PET-OMat-S (machine-learned potential) gives YbLa2O4I (space group P4/mmm) (ε_biax = +3% in the (001) plane, all other strains zero) an E(ε) − E(0) of 20.96 meV atom⁻¹ and a mean in-plane normal stress in the tension-positive convention of 5.367 GPa.